DFT results

With r2SCAN+U, we obtain for trigonal Fe4 K2 O7 (space group P3̄1m, no. 162) a modulus of rigidity of 59 GPa and a modulus of elasticity in tension of 153 GPa.
With r2SCAN+U, we obtain for trigonal Ba1 Co2 O8 P2 (space group P3̄, no. 147) a modulus of rigidity of 21 GPa and a modulus of elasticity in tension of 58 GPa.
Calculations on triclinic Mg1 O10 V4 (space group P1̄, no. 2) with r2SCAN+U yield a formation energy from the elements of -2.5 eV per atom.
With Boltzmann equation in r2SCAN, with Se's mass set to 32, we obtain for tetragonal Ge1 Sc2 Se1 (space group I4₁/amd, no. 141) (temperature: 300, mass of: Se, mass: 32.0) a mean phonon Γ/ω at 300 K (r2SCAN BTE, atomic mass of one species altered) of 0.51 %, a relative coherence contribution to the lattice thermal conductivity at 300 K (BTE, r2SCAN, one element's mass changed) of 1.70 %, a r2SCAN BTE 4ph share of heat-carrying phonon scattering at T = 300 K with mass substitution on one element of 9.5 % and a phonon MFP at 50% κL accumulation at 300 K from the r2SCAN BTE with the atomic mass of one element modified of 40.3 nm.
Calculations on orthorhombic Cu1 Si4 Zr2 (space group Cmcm, no. 63) with Meep, on r2SCAN yield a wire-grid polarizer extinction ratio at 365 nm of 36.4 dB and an optical transmission through the wire-grid polarizer (WGP) at 365 nm of 64 %.
With DFT (r2SCAN), we obtain for tetragonal B2 Fe4 Mn1 P1 (space group I4/mcm, no. 140) a formation energy from the elements of -0.3 eV per atom.
Calculations on monoclinic C6 N4 O1 (space group P2₁/c, no. 14) with the Bethe-Salpeter equation (on r2SCAN's bands, from G0W0's gap) yield a calculated first bright exciton energy (based on the G0W0 gap) of 6.30 eV.
With r2SCANh, we obtain for monoclinic zinc tungsten oxide an electronic dielectric constant of 4.60, a min ω_opt(Γ) of 88 1/cm and an ω_max(Γ) with LO–TO splitting of 923 1/cm.
Calculations on monoclinic Cd3 Se1 Te2 (space group Cc, no. 9) with r2SCAN+rVV10 yield a volume per atom of 32 Å^3/atom.
With rev-vdW-DF2, we obtain for CuSe (space group Cmcm) a density of 5.95 g/cm^3, a formation energy with respect to competing phases of 11 meV/atom and a DOS(EF) of 0.33 per eV per atom. Experiment gives CuSe (klockmannite, P63/mmc) a density of 5.99 g/cm³ (natural mineral).
With DFT (r2SCAN), we obtain for Zn3BeO4 (space group I-42m) a net magnetization of 0.0 Bohr magnetons per atom.
With r2SCAN+rVV10, we obtain for a (101̄1) slab of hexagonal magnesium hydroxide chloride (Mg(OH)Cl) (space group P6₃mc, no. 186) a surface energy of 0.6 J m-2.
With hybrid DFT (HSE06), we obtain for monoclinic Co4 Ga11 Zn1 (space group P2/m, no. 10) a Λ at κ_cum/κL = 0.5 (HSE06 phonon BTE, 300 K) of 32.9 nm and a fraction of the scattering of heat-carrying phonons arising from four-phonon (4ph) processes in an HSE06 Boltzmann transport calculation at 300 K of 7.2 %.
Calculations on the (100) surface of Er2(SO4)3 (space group Pbcn) with DFT (r2SCAN) (remark: 4f levels left out) yield an E_vac − E_VBM of 8.0 eV.
With r2SCANh, we obtain for hexagonal Cs3 F8 V1 (space group P6₃mc, no. 186) a formation energy from the elements of -3.0 eV per atom.
Calculations on monoclinic Mg1 Se3 Zn2 (space group Cc, no. 9) with r2SCANh, of the electrons alone, at long wavelengths yield a refractive index anisotropy (Δn) of 0.010 and a refr. index of 2.307.